Simulation summary

| compound | symmetry | case | theory | remark | result |
|---|---|---|---|---|---|
| monoclinic HfO2 | P21/c | interstitial Zr, in the lowest form on its migration path | r²SCAN | a rival form or path lies close; not checked against measurements | relaxation volume of the defect with charge +4, electron chemical potential at the VBM 20.4 Å^3; relaxation volume for q = +4, EF at the CBM 23.9 Å^3 |
| substrate-free ZrO2 film 6 cation layers thick, cut parallel to the (100) plane of the non-polar Pbcn crystal | - | 5.0 x 5.6 x 5.2 Å reference cell for hkl, uncovered surfaces | r2SCAN+rVV10 | not checked against measurements; the Pbcn crystal isn't quite a minimum; it may have no barrier to the lower form; only metastable | vertical distance from cation layer 1 to cation layer 2, counted from the face where the vacuum level is higher 2.688 angstrom; vertical distance from cation layer 2 to cation layer 3, counted from the face where the vacuum level is higher 2.593 angstrom; vertical distance from cation layer 3 to cation layer 4, counted from the face where the vacuum level is higher 2.343 angstrom; vertical distance from cation layer 4 to cation layer 5, counted from the face where the vacuum level is higher 2.621 angstrom; vertical distance from cation layer 5 to cation layer 6, counted from the face where the vacuum level is higher 2.206 angstrom |
| 3C-SiC | F-43m, No. 216 | platinum dopant on a silicon site (PtSi), 1E20 defects/cc, defect charge +2, free-carrier scattering off | HSE06 (partly with r2SCAN force constants) + T-matrix and Boltzmann transport | the same calculation in r2SCAN missed its lab check on dopants that give free carriers; the defect's scattering is probably a little low; from a small supercell, whose images affect the defect strongly | average inverse relaxation time for phonon-defect scattering at 2 THz (force-constant change ΔK only) 0.064 ns⁻¹; average inverse relaxation time for phonon-defect scattering at 3 THz (force-constant change ΔK only) 0.35 ns⁻¹; average inverse relaxation time for phonon-defect scattering at 4 THz (force-constant change ΔK only) 1.2 ns⁻¹; average inverse relaxation time for phonon-defect scattering at 6 THz (force-constant change ΔK only) 9.6 ns⁻¹; average inverse relaxation time for phonon-defect scattering at 8 THz (force-constant change ΔK only) 110 ns⁻¹; average inverse relaxation time for phonon-defect scattering at 12 THz (force-constant change ΔK only) 58 ns⁻¹ |
| O-deficient t-HfO2 (P42/nmc) with 3.12% of O sites vacant and uncompensated | - | lattice-matched to the (001) plane of the polar phase at -2% biaxial strain, in its own lowest-energy orientation, Hf32O62 supercell | r2SCAN+rVV10 | this method missed its lab check; functionals disagree widely | mean strain-clamped static permittivity, electronic plus ionic 71.6; out-of-plane static dielectric constant at fixed strain, with the fourfold axis along the film normal 17.1; lowest principal clamped static permittivity ε^S 17.1; intermediate principal static κ at fixed strain 80.9; highest principal static relative permittivity at constant strain 116.9 |
| gas-phase ligand exchange between TaBr5 and Si2H6 to form TaHBr4 and SiH3SiH2Br | - | - | PBE0-D3(BJ)//ωB97X-D3(BJ) | not checked against measurements | 298 K activation enthalpy for the singlet channel measured from the separated-reactant asymptote 57.6 kJ mol⁻¹ |
| alpha-Al2O3 | R-3c | C on Al's site, charge +2, spin 1/2, about C1 symmetry, nucleus: Al with 5 O at 1.80 to 1.93 Å, 1.88 Å from the atom with the most spin | HSE | the isotropic part lacks core polarization | ²⁷Al isotropic hyperfine coupling constant -19.1 MHz; ²⁷Al anisotropic hyperfine constant b (A∥ = a + 2b) 1.08 MHz |
| uncovered (111) face of copper | - | F atom (bonded to 3 Cu of the surface) of reacted GeF4 (split into F3Ge (on Cu) and F (on Cu)), adsorbed at an areal density of 1.14/nm² | PBEsol ΔSCF on r2SCAN+rVV10 geometries | not checked against measurements; other products may be lower | F 1s BE shift (after adding the work function of the surface without adsorbates, reference: F attached to Ge in GeF4 vapor) -5.75 eV |
| the gas-phase dissociative electron attachment e⁻ + AlCl(NEtMe) → AlCl + NEtMe⁻ | - | - | PBE0-D3(BJ)//ωB97X-D3(BJ) | not checked against measurements | 0 K thermochemical threshold energy 1.41 eV |
| wurtzite ZnO with Li on 25% of the cation sites and Sc on 25% of the cation sites | - | stress-free, one quasi-random Zn24Li12Sc12O48 cell, single domain | DFT-LDA | the same calculation in r2SCAN+rVV10 missed its lab check; uncertain, as one strain is very soft | piezoelectric coefficient d33 148.0 pm/V; piezoelectric coefficient d31 -61.5 pm/V; piezoelectric coefficient d15 -5.8 pm/V |
| InGaZnO4 in the amorphous phase | - | O atom (bonded to 2 In, 1 Ga and 1 Zn; 2.96 Å from the defect) at an O vacancy (charge +2; the missing O was bonded to 3 In and 1 Ga; nearest metals Ga at 2.2 Å, In at 2.2 Å, In at 2.3 Å, In at 2.6 Å and Ga at 3.4 Å) | LAK on r2SCAN geometries | such values missed their lab check; a learned potential made the glass | ¹⁷O quadrupolar coupling constant C_Q 1.05 MHz |
| freestanding Hf0.5Zr0.5O2 membrane with (010) faces and 6 cation layers, derived from the polar oIII polymorph (Pca2_1) | - | polarization along the c axis, alternating Hf/Zr layers, coverage of 2 NH3 per 27 Å² on each surface | LDA on r2SCAN+rVV10 geometries | not checked against measurements | surface energy γ (mean of both faces, relative to the crystal and free NH3 at 0 K) 0.03 J/m^2; E_rel w.r.t. monoclinic P21/c bulk and NH3(g) at 0 K 51.5 meV per cation; parent bulk phase energy with the monoclinic (P21/c) bulk set to zero 43.3 meV per cation; ΔE_ads per NH3 vs. the bare slab (exothermic if negative) -1.654 eV |
| solution reaction H2O + Si(OH)3(OAs(OH)2) → As(OH)3 + Si(OH)4 (solvent: water) | - | in pure water, 1 M undissociated molecules, continuum solvation only | ωB97M-V/SMD//B3LYP-D4 | checked against only a few measurements | reaction free energy at 25 °C -7.1 kJ mol⁻¹; electronic reaction energy ΔE 17.4 kJ mol⁻¹ |
| hexagonal NbSi2 | P6_222, No. 180 | Si-rich by 0.2 at.% | PBEsol + transition-state theory with r2SCAN vibrations | the same calculation in r2SCAN missed its lab check on diffusion in compounds; a lower path may exist | activation energy for net-transport (non-tracer) diffusion of whole formula units along the c axis at 300 °C 4.23 eV; log10[Df.u. (cm² s⁻¹)] for net mass transport, not tracer diffusion, at 100 °C, ∥ c -60.7; log10[Df.u. (cm² s⁻¹)] for net mass transport, not tracer diffusion, at 300 °C, ∥ c -40.8; log10[Df.u. (cm² s⁻¹)] for net mass transport, not tracer diffusion, at 400 °C, ∥ c -35.3 |
| Y-doped tetragonal (P42/nmc) Hf0.5Zr0.5O2 with Y on 6.25% of cation sites and compensating vacancies on 1.56% of O sites | - | Hf15Zr15Y2O63 SQS supercell, one configuration, matched to the polar phase's (001) plane at -1% biaxial strain, own lowest-energy orientation | DFT-LDA | not checked against measurements | pseudocubic short-axis length 4.962 angstrom; median of the three pseudocubic lattice parameters 5.049 angstrom; max(apc, bpc, cpc) 5.155 angstrom |
| Cl/Si(001)-(2×1), Cl-covered everywhere but the reaction site | - | reaction SiH3CH3(g) → SiH2CH3* + H* (dissociative adsorption) at the two atoms of one dimer (bare Si and bare Si), 2.36 nm² supercell | r2SCAN+rVV10 | - | zero-point energy correction to the activation energy from the adsorbed state -0.04 eV; zero-point energy correction to the transition-state energy relative to the separated reactants 0.01 eV; ΔZPE_ads before reaction 0.04 eV; ΔZPE of reaction (separated reactants → product) 0.06 eV |
| polar orthorhombic (Pca21) ZrO2 with Gd on 12.5% of the cation sites and Nb on 12.5% of the cation sites | - | stress-free, one Zr24Gd4Nb4O64 SQS, homogeneous ferroelectric reversal along the tetragonal-mediated path | GGA-PBEsol | the same calculation in r2SCAN+rVV10 missed its lab check; real films switch at far lower fields | intrinsic switching field from the maximum slope of the energy path, forward 5.7 MV/cm; intrinsic Ec from the steepest slope of the path (backward) 7.5 MV/cm |
| Ge–H bond scission by OH⁻(aq) in the GeH(GeH3)2-H cluster model of germanium | - | 6 more waters included explicitly, 1 mol dm⁻³ etchant, proceeds directly with no adduct | PBE0-D3(BJ)/SMD//B3LYP-D4 | this method missed its lab check | ΔG of the reactant complex vs. separated reactants (25 °C) 26.7 kJ mol⁻¹; relative free energy of the post-cleavage intermediate carrying a new group on its center (25 °C, sum of isolated reactants set to zero) 109.8 kJ mol⁻¹; G_rel of the 2nd TS (H transfer, 25 °C, reference: reactants at infinite separation) 109.7 kJ mol⁻¹; ΔGPC relative to isolated reactants (T = 25 °C) 27.0 kJ mol⁻¹ |
| amorphous phase of In-Ga-Zn-O with 3:1:2 cation stoichiometry | - | O atom (bonded to 2 In and 1 Zn; 2.77 Å from the defect) at an O vacancy holding one H (charge -1; as H on metal; the missing O was bonded to 3 In and 1 Zn; nearest metals Zn at 1.7 Å, In at 2.1 Å, In at 2.4 Å, In at 2.5 Å and In at 3.5 Å) | r²SCAN | such values missed their lab check; a learned potential made the glass; it may ionize in a larger cell; metals trap two of the electrons, and in HSE06 such forms are almost never as stable as charge +1 | ¹⁷O quadrupolar coupling constant C_Q 5.72 MHz; EFG asymmetry parameter η 0.83 |
| interstitial H in non-crystalline In-Ga oxide of metal ratio In:Ga = 1:5 | - | 180-atom model no. 2 | HISS + transition-state theory with r2SCAN prefactors | a learned potential made the glass; the activation energy is too high, to judge by measurements | log₁₀(D / cm² s⁻¹) at 100 °C for EF = E_CBM, including trapping at q = -1 -23.8; log₁₀(D / cm² s⁻¹) at 200 °C for EF = E_CBM, including trapping at q = -1 -19.3; log₁₀(D / cm² s⁻¹) at 300 °C for EF = E_CBM, including trapping at q = -1 -16.3; log₁₀(D / cm² s⁻¹) at 400 °C for EF = E_CBM, including trapping at q = -1 -14.2 |
| gas-phase dissociation Sb(SiMe3)3 → Sb(SiMe3)2 + SiMe3 | - | - | PBE0-D3(BJ)//ωB97X-D3(BJ) | not checked against measurements | BDE(0 K) 2.73 eV |
| Ga2O3 in the amorphous phase | - | O atom (bonded to 3 Ga; 2.96 Å from the defect) at an O vacancy (charge +2; the missing O was bonded to 3 Ga; nearest metals Ga at 2.1 Å, Ga at 2.1 Å, Ga at 2.3 Å, Ga at 2.7 Å and Ga at 3.1 Å) | LAK on r2SCAN geometries | such values missed their lab check; a learned potential made the glass | ¹⁷O quadrupolar coupling constant C_Q 5.77 MHz |
| the reaction Ti(CH3)Cl2* + AlH3Cl* → TiH(CH3)Cl2* + AlH2Cl* on Al-terminated Al3Ti(110) | - | - | optB88-vdW//rev-vdW-DF2 | this method puts whole depositions too far uphill | reaction energy at infinite separation of the adsorbed species -0.53 eV |
| the reaction CH2NH* → CH2* + NH* on Si-terminated C54-TiSi2(111) | - | - | r2SCAN+rVV10//rev-vdW-DF2 | not checked against measurements | reaction energy at infinite separation of the adsorbed species -0.22 eV |
| In-Zn-O in the amorphous phase (In:Zn at. ratio 1:2) | - | O atom (bonded to 1 In and 3 Zn; 3.14 Å from the defect) at an O vacancy holding one H (charge +1; as H on metal; the missing O was bonded to 2 In and 2 Zn; nearest metals Zn at 2.0 Å, Zn at 2.1 Å, In at 2.1 Å, In at 2.4 Å and Zn at 3.4 Å) | r²SCAN | such values missed their lab check; a learned potential made the glass; the sign means little, as η is near 1 | ¹⁷O quadrupolar coupling constant C_Q -1.42 MHz; EFG asymmetry parameter η 0.97 |
| F adatom on Al/Co-terminated CoAl(110) | - | - | rev-vdW-DF2 | - | ΔE_ZPE,ads 0.04 eV; Bader charge on the adsorbate (net) -0.85 e; ΔΦ_ads at an area of 0.91 nm² per adsorbate 0.12 eV; highest harmonic wavenumber of the adsorbate 431 cm-1 |
| GaN (wurtzite), Li content 4.17% and Nb content 4.17% of cation sites | - | unstressed, disorder represented by a single Ga44Li2Nb2N48 quasirandom cell | r²SCAN | not checked against measurements | piezoelectric coupling coefficient kt^2 1.7 % |
| Mo(OH)F4(a) → MoOF4(a) + H(a) on the Mo(110) facet | - | - | optB88-vdW//rev-vdW-DF2 | this method puts whole depositions too far uphill | reaction energy at infinite separation of the adsorbed species -0.70 eV |
| cyclopentadienyl adsorbates on the Al/Sc-terminated Al3Sc(111) surface | - | supercell area of 2.03 nm² | rev-vdW-DF2 | not checked against measurements | average formation energy per adsorbate at a coverage of 0.5 nm⁻², relative to gas-phase CH4 and H2 4.35 eV; average formation energy per adsorbate at a coverage of 1.0 nm⁻², relative to gas-phase CH4 and H2 4.39 eV; average formation energy per adsorbate at a coverage of 1.5 nm⁻², relative to gas-phase CH4 and H2 4.43 eV; average formation energy per adsorbate at a coverage of 2.0 nm⁻², relative to gas-phase CH4 and H2 4.48 eV; average formation energy per adsorbate at a coverage of 2.5 nm⁻², relative to gas-phase CH4 and H2 4.56 eV |
| Co(CO)(NO)(NH3) + CO dissociation channel of the isolated Co(CO)2(NO)(NH3) molecule | - | - | r2SCAN-D4//ωB97X-D3(BJ) | not checked against measurements | BDE(0 K) 1.67 eV |
| ZrO2 (polar orthorhombic, Pca2_1) co-doped with Al on 12.5% and Ti on 6.25% of cation sites, with charge-compensating vacancies on 3.12% of the O sublattice | - | unstressed, disorder represented by a single Zr26Al4Ti2O62 quasirandom cell | HSE06 on r2SCAN+rVV10 geometries | not checked against measurements | calculated Eg (counting any defect levels) 4.46 eV |
| amorphous SiO2 of low density | - | one Ne atom, at one cell's lowest site, centred 3 Å from the nearest atom of the undisturbed glass, closest contact Ne to O 3.01 Å | rev-vdW-DF2 on r2SCAN+rVV10 geometries | not checked against measurements; the glass is a bond-switching model | energy of solution from the gas phase (negative if energetically favourable) -0.09 eV |
| interstitial O in a non-crystalline In-Ga-Zn mixed oxide (In:Ga:Zn = 3:1:1 by moles of metal) | - | mean over 4 sites with 2 In + 1 Ga around the defect's anion, Fermi level at the conduction band minimum, against ½O2 | HSE | a learned potential made the glass; not checked against measurements, and a related check on crystals missed | formation energy at charge -2 -0.65 eV |